Simulation summary

1. Cd2BeS2Se (No. 44): PET-OMAD-S (machine-learned potential) softest optical mode frequency at q = 0 (negative if unstable) 47.25 1/cm
2. Na5V2O6 (P-31m): PBE+U average volume per atom 13 Å3/atom
3. BiSbSeTe2, two-dimensional structure, both in-plane lattice constants changed by +1%: r2SCAN+D3(BJ) calculated energy gap 0.9 eV
4. GaAlN2 (No. 156): DFT-PBEsol calculated minimum direct energy gap 2.578 eV
5. SnSiO4 (No. 65), (010) in-plane biaxial strain of +1.5%: DFT-HSE06 calculated minimum direct energy gap 3.286 eV
6. RhCo11 (No. 25), under 20 GPa: DFT-PBEsol D(E) averaged from about 0.4 eV below to about 0.4 eV above E_F 1.128 states/eV per atom, spin polarization near the Fermi level -12.92 %, max. atomic spin moment m_s 1.572 μB
7. TaNbWC3 (No. 44): PET-OMat-S (machine-learned potential) average volume per atom 11 Å3/atom
8. VHfSi2 (No. 47), at the lattice parameters of VTiSi2: SCAN D(E) averaged from about 0.2 eV below to about 0.2 eV above E_F 0.563 states/eV per atom, mean carrier speed at the Fermi energy 4.822 10⁵ m/s
9. W4Se7Te (No. 8), (100) in-plane biaxial strain of +1.2%: PET-OMat-S+D3(BJ) (machine-learned potential) energy relative to the unstrained structure 3.821 meV per atom, average in-plane stress (tensile positive) 2.412 GPa
10. ZnSnO3 (R32): LDA+U Debye temperature Θ_D from the average sound velocity 452.1 K
11. Mn3RhN (No. 221): PET-OMat-S (machine-learned potential) average volume per atom 12 Å3/atom
12. Cu (copper) (No. 225): DFT-PBEsol (remark: doubtful) isotropic shear modulus μ (Hill approximation) 61.21 GPa, Hill-averaged Young's modulus 164.1 GPa, C11 213.1 GPa, C12 150.4 GPa, C44 95.61 GPa, ν_VRH 0.340 [measured: shear modulus = 46 GPa (fcc), Young's modulus = 129.8 GPa (isotropic), C11 = 169 GPa (cubic, single crystal, 298 K, adiabatic), C12 = 121 GPa (fcc, single crystal), C44 = 75.4 GPa (cubic, single crystal, 298 K), Poisson's ratio = 0.34 (fcc, 293 K)]
13. Sb (Fm-3m): SevenNet-0 (machine-learned potential) C11 46.73 GPa, C12 54.90 GPa, C44 5.05 GPa
14. SrTiO3 (strontium titanate) (No. 99): DFT-PBE formation energy -3.1 eV/atom [measured: SrTiO3 (cubic, Pm-3m): formation enthalpy = -1684 kJ/mol]
15. CsRb5Au2Ge8 (Pmm2), -0.8% biaxial strain in the (001) plane: PBE0@PBE (remark: doubtful: the step to a band edge, which was taken from another method's bands, may not hold here) calculated energy gap 2.0 eV
16. WS2 (tungsten disulfide), two-dimensional structure, uniaxial strain ε_yy = +1.6%, y in-plane and ⊥ shortest lattice vector: DFT-PBE energy relative to the unstrained structure 3.041 meV per atom, uniaxial membrane stress (negative in compression) 2.116 N/m
17. Al4PbSi (No. 160): DFT-PBEsol D(E) averaged from about 0.2 eV below to about 0.2 eV above E_F 0.421 states/eV per atom
18. Ca3Fe2AlSi3 (No. 194): DFT-PBE max. atomic spin moment m_s 1.680 μB
19. hexagonal boron nitride: DFT (LDA) (remark: doubtful) hole effective mass (harmonic mean over directions) 0.914 m_e
20. Zr2MoTiSe8, two-dimensional structure: DFT (LDA) (remark: doubtful) D(E) averaged from about 0.2 eV below to about 0.2 eV above E_F 0.492 states/eV per atom
21. Hf3GeO8 (No. 123): DFT-r2SCAN formation energy -3.0 eV/atom
22. 1T-hafnium disulfide, ε_[1-100] = +2%, uniaxial: PBE+D3(BJ) cell parameter a 3.657 angstrom, c-axis lattice parameter 5.748 angstrom, crystallographic density D_x 6.121 g/cm³, mean nearest-neighbor separation 2.542 angstrom, smallest first-neighbour distance of hafnium 2.542 angstrom, d_max from Hf to its first coordination shell 2.559 angstrom [measured: unstrained HfS2 (hexagonal, P-3m1): a = 3.64, c = 5.84 Å, density = 6.03 g/cm³ (theoretical density)]
23. Ba2LaAu3O7 (No. 47): DFT (LDA) (remark: doubtful: it includes the strain energy of another functional's geometry) formation energy -1.8 eV/atom
24. rock-salt hafnium nitride (No. 225): DFT-r2SCAN D(E) averaged from about 0.2 eV below to about 0.2 eV above E_F 0.296 states/eV per atom, mean carrier speed at the Fermi energy 11.13 10⁵ m/s, isotropic shear modulus μ (Hill approximation) 168.6 GPa, Hill-averaged Young's modulus 424.3 GPa, C11 633.3 GPa, C12 121.9 GPa [measured: shear modulus = 202 GPa (cubic), Young's modulus = 420 GPa (ceramic, 298 K, 5% porosity), C11 = 679 GPa (rock salt), C12 = 119 GPa (rock salt)]